Computed values

V_O + 2H defect close to the β-Ga2O3(-201)/amorphous Al2O3 interface, 0.7 Å into the amorphous Al2O3 from interface 2
functional: r2SCAN
remark: one site in one model; shallow levels aren't counted; the passivant doesn't stay bonded at the defect; its depth differs with its charge
favoured charge state q at E_F = E_VBM of β-Ga2O3: 4 e
thermodynamically stable charge state with Fermi level at the conduction band edge of β-Ga2O3: 2 e